When a Sn atom (in C6H18N3Sn; bonded to 3 N, and to 2 O of the surface) of the adsorbed product of the step Sn(NMe2)4 → Sn(NMe2)3* + NMe2* on clean wurtzite ZnO(10-10) (adsorbate coverage of 0.75 per nm²) is calculated with PBEsol ΔSCF on r²SCAN+rVV10 geometries (remark: not checked against measurements; the product may have lower forms), the ΔE_B(Sn 3d5/2) relative to Sn bonded to 4 N in gas-phase TDMASn is 0.51 eV.